{"formula": "surface step CH2C* + O* → CHC* + OH* on the (111) face of molybdenum", "xc": "optB88-vdW//rev-vdW-DF2", "remark": "the same calculation in rev-vdW-DF2 missed its lab check", "Ea relative to separately adsorbed reactants [eV]": 1.02}
{"formula": "RuCl4* + AlCl3* → AlCl4* + RuCl3* on RuAl(100) (Al termination)", "xc": "rev-vdW-DF2", "remark": "this method missed its lab check; close to its periodic image, so may depend on the cell's size", "Ea relative to separately adsorbed reactants [eV]": 1.12}
{"formula": "reaction Ru(Me-amd)2(CO)2* + O* → Ru(Me-amd)(CO)2* + CH3NC(CH3)(O)NCH3* on Ru(0001)", "case": "Me-amd: N,N'-dimethylacetamidinate", "xc": "RPBE//rev-vdW-DF2", "remark": "only an estimate, as no saddle converged", "Ea relative to separately adsorbed reactants [eV]": 1.15}
{"formula": "reaction of PtF* with H* to form Pt* and HF* on Si-terminated PtSi(011) (cell with b < a < c)", "xc": "r2SCAN+rVV10//rev-vdW-DF2", "remark": "the same calculation in rev-vdW-DF2 missed its lab check", "Ea relative to separately adsorbed reactants [eV]": 1.55}
{"formula": "the reaction Rh(Cp)* + O* → Rh(cyclo[CCHCHCHCH])* + OH* on Rh(111)", "xc": "RPBE//rev-vdW-DF2", "Ea relative to separately adsorbed reactants [eV]": 1.87}
{"formula": "surface step CHCHC(CHC)CHC* + O* → CCHC(CHC)CHC* + OH* on the (0001) face of cobalt", "xc": "RPBE//rev-vdW-DF2", "Ea relative to separately adsorbed reactants [eV]": 1.28}
{"formula": "H2* + Cl* → HCl* + H* on the silicon-terminated (111) surface of NiSi2", "xc": "rev-vdW-DF2", "remark": "this method missed its lab check", "Ea relative to separately adsorbed reactants [eV]": 1.22}
{"formula": "reaction MoCl* + H* → Mo* + HCl* on Si-terminated hexagonal MoSi2(10-11)", "xc": "r2SCAN+rVV10//rev-vdW-DF2", "remark": "the same calculation in rev-vdW-DF2 missed its lab check; the saddle is mainly another motion than the bond's breaking; the top lies below the separated reactants or products", "Ea relative to separately adsorbed reactants [eV]": 2.56}
{"formula": "reaction Ir(Me-amd)* + H* → Ir* + HMe-amd* on Si-terminated IrSi(011) (axes b < a < c)", "case": "HMe-amd: N,N'-dimethylacetamidine, Me-amd: N,N'-dimethylacetamidinate", "xc": "rev-vdW-DF2", "remark": "this method missed its lab check; the saddle is only one stage's, and another may be higher; a lower minimum lies just before the saddle; DFT didn't follow the whole path", "Ea relative to separately adsorbed reactants [eV]": 1.06}
{"formula": "Al(C2H5)2* + TiBr4* → Al(C2H5)2Br* + TiBr3* on Al3Ti(110) (Al termination)", "xc": "rev-vdW-DF2", "remark": "this method missed its lab check; the program warned about an electronic state; a reactant or product has no intact minimum", "Ea relative to separately adsorbed reactants [eV]": 0.35}
{"formula": "reaction CuI* + H* → Cu* + HI* on Al-terminated θ-CuAl2(001)", "xc": "optB88-vdW//rev-vdW-DF2", "remark": "the same calculation in rev-vdW-DF2 missed its lab check; a lower path, on which other bonds change too, may exist; only an estimate, as no saddle converged", "Ea relative to separately adsorbed reactants [eV]": 1.87}
{"formula": "adsorbed HI + adsorbed F → adsorbed HF + adsorbed I over W(110)", "xc": "RPBE//rev-vdW-DF2", "Ea relative to separately adsorbed reactants [eV]": 0.14}
{"formula": "AlCl(ad) + H(ad) → Al(ad) + HCl(ad) on Al/Ir-terminated IrAl(110)", "xc": "optB88-vdW//rev-vdW-DF2", "remark": "the same calculation in rev-vdW-DF2 missed its lab check; the top lies below the separated reactants or products", "Ea relative to separately adsorbed reactants [eV]": 2.39}
{"formula": "reaction H2O* + O* → 2 OH* on Si-terminated tetragonal WSi2(112)", "xc": "optB88-vdW//rev-vdW-DF2", "remark": "the same calculation in rev-vdW-DF2 missed its lab check; the surface itself rearranges; a lower minimum lies just before the saddle; the top lies below the separated reactants or products", "Ea relative to separately adsorbed reactants [eV]": -0.31}
{"formula": "reaction IrCp(CO)2* + H* → Ir(CO)2* + CpH* on Ir(211)", "xc": "rev-vdW-DF2", "remark": "this method missed its lab check; a pose with a barely broken bond is lower; the saddle is only one stage's, and another may be higher; DFT didn't follow the whole path", "Ea relative to separately adsorbed reactants [eV]": 0.99}
{"formula": "Ta(CH3)2(a) + H(a) → Ta(CH3)(a) + CH4(a) on an ε-TaN(10-11) slab terminated by N atoms", "xc": "RPBE//rev-vdW-DF2", "remark": "the saddle is only one stage's, and another may be higher; DFT didn't follow the whole path", "Ea relative to separately adsorbed reactants [eV]": 1.72}
{"formula": "TaI5* + SiH3* → TaI4* + SiH3I* on TaSi2(10-12) (Si termination)", "xc": "rev-vdW-DF2", "remark": "this method missed its lab check; close to its periodic image, so may depend on the cell's size; the barrier may be far too high, as the path may not begin at the reactant's lowest pose; further bonds break past the saddle", "Ea relative to separately adsorbed reactants [eV]": 1.14}
{"formula": "reaction Ni(CH2CHCH2)(Cp)* + H* → Ni(CH2CHCH2)* + CpH* on Ni/Si-terminated NiSi(010) (axes b < a < c)", "xc": "optB88-vdW//rev-vdW-DF2", "remark": "the same calculation in rev-vdW-DF2 missed its lab check; the path may rise further; only an estimate, as no saddle converged", "Ea relative to separately adsorbed reactants [eV]": 0.76}
{"formula": "the reaction TiBr* + H* → Ti* + HBr* on Al-terminated γ-TiAl(110)", "xc": "optB88-vdW//rev-vdW-DF2", "remark": "the same calculation in rev-vdW-DF2 missed its lab check; only an estimate, as no saddle converged", "Ea relative to separately adsorbed reactants [eV]": 2.61}
{"formula": "reaction Ni(Cp)* + H* → Ni* + CpH* on Ni(111)", "xc": "RPBE//rev-vdW-DF2", "remark": "a lower path, on which other bonds change too, may exist; only an estimate, as no saddle converged", "Ea relative to separately adsorbed reactants [eV]": 2.03}
{"formula": "the reaction Ta(CH3)3Cl2* + AlH2* → Ta(CH3)3Cl* + AlH2Cl* on Al-terminated Al3Ta(110)", "xc": "RPBE//rev-vdW-DF2", "remark": "an adsorbed state has a lower form, perhaps behind a barrier; the path may rise further; only an estimate, as no saddle converged", "Ea relative to separately adsorbed reactants [eV]": 0.38}
{"formula": "surface reaction ScCp2Cl(ads) + AlH2(ads) → ScCp2(ads) + AlH2Cl(ads) on Al/Sc-terminated Al3Sc(111)", "xc": "r2SCAN+rVV10//rev-vdW-DF2", "remark": "the same calculation in rev-vdW-DF2 missed its lab check", "Ea relative to separately adsorbed reactants [eV]": 0.64}
{"formula": "reaction TiCpCl3* + SiCl3* → TiCpCl2* + SiCl4* on Si-terminated C54-TiSi2(111)", "xc": "RPBE//rev-vdW-DF2", "remark": "DFT didn't follow the whole path; further bonds break past the saddle", "Ea relative to separately adsorbed reactants [eV]": 1.38}
{"formula": "surface step CH3NCH2O* + O* → CH3NCHO* + OH* on the (111) face of copper", "xc": "rev-vdW-DF2", "remark": "this method missed its lab check", "Ea relative to separately adsorbed reactants [eV]": 0.74}
{"formula": "NbI5* + SiI3* → NbI4* + SiI4* on NbSi2(10-12) (Si termination)", "xc": "rev-vdW-DF2", "remark": "this method missed its lab check; close to its periodic image, so may depend on the cell's size; further bonds break past the saddle", "Ea relative to separately adsorbed reactants [eV]": 0.63}
{"formula": "*AlH(CH3)2Cl + *CoCl → *AlH(CH3)Cl + *Co(CH3)Cl on the mixed Al/Co-terminated CoAl(110) surface", "xc": "r2SCAN+rVV10//rev-vdW-DF2", "remark": "the same calculation in rev-vdW-DF2 missed its lab check; the energy of spin polarization is rev-vdW-DF2's; the program warned about an electronic state; a lower minimum lies just before the saddle; only an estimate, as no saddle converged; the slab's lower magnetic state isn't used; further bonds break past the saddle", "Ea relative to separately adsorbed reactants [eV]": 0.49}